First-principles data

At the r2SCAN+D3(BJ) level, C₂H₁₂Ga₂N₂ (#14) (at a pressure of 4 GPa) (remark: without LO-TO splitting) shows a highest zone-center phonon of 3415 cm⁻¹.